- HCOOH adsorbed on the Ru(0001) surface: rev-vdW-DF2 shortest adsorbate-to-substrate O–Ru bond distance 2.17 Å, longest O-C bond length in the adsorbate 1.31 Å, length of the C–H bond in the adsorbed state 1.10 Å, length of the O–H bond in the adsorbed state 1.02 Å